Calculated properties

r2SCAN+rVV10 predicts that AlLa3O (space group Cmcm) has a density of states N(E) averaged over approximately EF ± 0.4 eV of 0.814 states/eV per atom.

LDA predicts that Ag_Te (next to 3 As) in As2Ge2Te5 (space group P-3m1) (1 in 20) (remark: doubtful: it includes the strain energy of another functional's geometry) has a substitution energy E_sub of 1.1 eV.

r2SCAN+D3(BJ)-ATM predicts that P_O (site 4 of 4) in InLa3O6 (space group Cmc21) (1 in 24) has a total spin moment per cell of 1 μ_B and a largest atomic spin magnetic moment of 0.501 μ_B.

PBEsol predicts that Ga_Ge (site 2 of 3) in Ge6Mn6Zr (space group P6/mmm) (5.56% Ga) has a density of states N(E) averaged over approximately EF ± 0.4 eV of 0.598 states/eV per atom, a spin polarisation near the Fermi level of 13.15 %, a total spin moment per cell of 33.92 μ_B and a largest atomic spin magnetic moment of 1.991 μ_B.

revTPSS predicts that TiSiO4 (titanium orthosilicate) (space group P-421m) has a theoretical direct band gap of 1.795 eV.

LDA predicts that a (1 0 0)-oriented AuNb2 surface (space group P4/nmm) (5.0 Å film) (remark: doubtful: it includes the strain energy of another functional's geometry) has a surface formation energy of 2.5 J/m2.

r2SCAN gives F_O (3-fold site) in beta-cobalt sulfate (1 in 32) (remark: not the ground state) a total spin moment per cell of 23 μ_B and a largest atomic spin magnetic moment of 2.630 μ_B.

rVV10 gives Se4VZr (space group P2/m) (remark: without LO-TO splitting) a highest optical phonon frequency at Γ of 251 cm⁻¹.